Calculated properties

1. hydroxylated (101) face of α-cristobalite SiO2 with 4.9 OH nm⁻² present as single silanols, band of the symmetric Ru-C stretch of CH bonded to two C and Ru (one mode per cell) at the reacting site after the step O-H* + RuCp2 → O-Ru(C5H5)* + CpH, 1.6 nm² cell: r²SCAN+rVV10 (remark: the product may have lower forms) mean length of the stretching bonds 2.116 Å, Cartesian force constant between the bond's two atoms (along the bond) 8.6 eV/Å²